Calculated properties

Q: What does OrbMol (a learned potential, on PBE0 structures) give for H3Si-SnH3 bond activation by insertion of Ga(NH2)?
A: The insertion barrier height is 116.88 kJ/mol and the energy change of the reaction is -6.20 kJ/mol.

Q: What does MP2 (PySCF) give for H3Si-SiH3 bond activation by insertion of BCl?
A: The insertion barrier height is 54.89 kJ/mol, the energy change of the reaction is -228.59 kJ/mol and the singlet–triplet gap of the inserting species is 217.95 kJ/mol.

Task: estimate the OrbMol (a learned potential, on PBE0 structures) result for H3Si-SnH3 bond activation by insertion of As(NH2).
Answer: insertion barrier height 6.98 kJ/mol, energy change of the reaction -186.91 kJ/mol and singlet–triplet gap of the inserting species -11.80 kJ/mol

Task: estimate the OrbMol (a learned potential, on PBE0 structures) result for H3Si-SiH3 bond activation by insertion of SiHCl.
Answer: insertion barrier height 23.44 kJ/mol, energy change of the reaction -176.30 kJ/mol and singlet–triplet gap of the inserting species 157.89 kJ/mol

Q: What does ωB97M-V (Psi4) give for the insertion of P(PH2) into H3Si-SiH3?
A: The insertion barrier height is 29.95 kJ/mol, the energy change of the reaction is -252.79 kJ/mol and the singlet–triplet gap of the inserting species is 7.34 kJ/mol.

Q: What does MP2 (PySCF) give for ClH2Si-SnH3 bond activation by insertion of In(CH3)?
A: The insertion barrier height is 61.48 kJ/mol, the energy change of the reaction is -65.07 kJ/mol and the singlet–triplet gap of the inserting species is 200.55 kJ/mol.

Q: What does r²SCAN (PySCF) give for H3Si-SiH3 bond activation by insertion of SnCl2?
A: The insertion barrier height is 145.12 kJ/mol, the energy change of the reaction is -20.92 kJ/mol and the singlet–triplet gap of the inserting species is 255.11 kJ/mol.

Q: What does OrbMol (a learned potential, on PBE0 structures) give for H3Si-SnH3 bond activation by insertion of Al(CH3)?
A: The insertion barrier height is 79.43 kJ/mol, the energy change of the reaction is -60.82 kJ/mol and the singlet–triplet gap of the inserting species is 135.27 kJ/mol.

Task: estimate the OrbMol (a learned potential, on PBE0 structures) result for the σ-bond insertion of AlCl into ClH2Si–Cl.
Answer: insertion barrier height 78.34 kJ/mol and energy change of the reaction -109.11 kJ/mol

Task: estimate the MP2 (Psi4) result for the insertion of GeH(NH2) into H3C-SiH3.
Answer: insertion barrier height 136.81 kJ/mol and energy change of the reaction -72.32 kJ/mol

Q: What does MP2 (Psi4) give for the σ-bond insertion of AlH into H3Si–F?
A: The insertion barrier height is 35.78 kJ/mol and the energy change of the reaction is -177.04 kJ/mol.

Task: estimate the OrbMol (a learned potential, on PBE0 structures) result for H3C-SiH3 bond activation by insertion of Al(OH).
Answer: insertion barrier height 185.10 kJ/mol, energy change of the reaction -62.23 kJ/mol and singlet–triplet gap of the inserting species 97.76 kJ/mol

Q: What does r²SCAN (Psi4) give for H3Si-SiH3 bond activation by insertion of Al(NH2)?
A: The insertion barrier height is 89.49 kJ/mol, the energy change of the reaction is -112.74 kJ/mol and the singlet–triplet gap of the inserting species is 214.11 kJ/mol.

Task: estimate the OrbMol (a learned potential, on PBE0 structures) result for the insertion of C(OH)(CH3) into H3C-SiH3.
Answer: insertion barrier height 36.04 kJ/mol, energy change of the reaction -220.22 kJ/mol and singlet–triplet gap of the inserting species 135.38 kJ/mol

Task: estimate the MP2 (Psi4) result for the insertion of Al(PH2) into H3C-SiH3.
Answer: insertion barrier height 128.96 kJ/mol, energy change of the reaction -110.11 kJ/mol and singlet–triplet gap of the inserting species 168.31 kJ/mol

Q: What does ωB97M-V (PySCF) give for H3Si-SiH3 bond activation by insertion of CF(OH)?
A: The insertion barrier height is 65.29 kJ/mol, the energy change of the reaction is -162.21 kJ/mol and the singlet–triplet gap of the inserting species is 250.39 kJ/mol.